Simulation summary

InZr₂Ti in P4/mmm was studied in hybrid DFT (HSE06) (remark: doubtful: it includes the strain energy of another functional's geometry), where its E_form equals -0.18 eV per atom. gamma-TiAl in P4/mmm was studied in PBEsol+DMFT, where its maximum long-time d-shell magnetic moment in the paramagnetic phase equals 0.296 Bohr magnetons, its instantaneous d-shell moment (maximum over sites) equals 1.660 Bohr magnetons and its QP mass enhancement equals 1.304. KGaSi in P6̄m2 was studied in DFT (PBEsol), where its theoretical band gap equals 0.15 eV. Within r²SCAN+SOC, W₂PtIr in Amm2 is found to have an E_form of -0.12 eV per atom. TiAg₃ in P6₃/mmc (-2% equibiaxial strain in (0001)) was studied in hybrid DFT (HSE06), where its density of states within about 0.2 eV of the Fermi energy equals 0.439 states/eV per atom, its degree of spin polarisation around EF equals 12.88 % and its maximum local spin moment equals 1.520 Bohr magnetons. Within DFT (r2SCAN), Zr₃MoPt₂ in P4/mmm is found to have an average volume per atom of 18.5 Å^3/atom. Within DFT (r2SCAN), WCu3 in P63/mmc (on the lattice of WIr3) is found to have an average distance from each atom to its closest neighbor of 2.700 Å and an average Cu-site bond length (12 nearest neighbors) of 2.736 Å. Within DFT (r2SCAN), InAl₃P₂As₂ in Amm2 (uniaxial [100] strain of +1.2%) is found to have a unit-cell parameter a of 4.056 Å, a lattice parameter b of 8.043 Å, a c-axis lattice parameter of 11.29 Å, a volumetric mass density of 3.676 g/cm³, an average distance from each atom to its closest neighbor of 2.431 Å and a shortest P nearest-neighbour distance of 2.398 Å. Within DFT (PBEsol), ordered In₀.₈Al₀.₂N in Imm2 (uniaxial [010] strain of -1.2%) (remark: doubtful: the gap is so narrow that the bands may be crossed or inverted) is found to have a theoretical minimum direct band gap of 0.084 eV. In₅N₂P₂As in R3m was studied in MACE-MPA-0 (machine-learned potential), where its Hill-averaged shear modulus GH equals 25.96 GPa, its Hill-averaged Young's modulus equals 69.24 GPa, its single-crystal elastic constant C11 equals 110.5 GPa, its single-crystal elastic constant C12 equals 48.77 GPa, its single-crystal elastic constant C13 equals 46.63 GPa and its single-crystal elastic constant C33 equals 120.0 GPa. TiW2RuN4 in P-3m1 was studied in hybrid DFT (HSE06), where its density of states within about 0.2 eV of the Fermi energy equals 0.488 states/eV per atom. Within SCAN, Pt3ZnGa2 in P4/mmm is found to have a density of states within about 0.2 eV of the Fermi energy of 0.267 states/eV per atom. Within WC, Sr₂Ag₃ in Immm is found to have a theoretical band gap of 0.00 eV. Within DFT (PBEsol), magnesium pyrovanadate in C2/m is found to have a K0 of 112 GPa. Within PET-OMAD-S (machine-learned potential), lutetium niobate in P2/c is found to have a directionally averaged lattice thermal conductivity κL at room temperature of 2.587 W/(m K) and an average lattice thermal conductivity of the isotopically pure crystal at room temperature of 2.587 W/(m K). KTaO3 in Pm-3m (+1.8% shear strain between [001] and [110]) was studied in DFT (PBEsol), where its strain energy equals 1.276 meV atom⁻¹ and its σ_shear equals 1.794 GPa.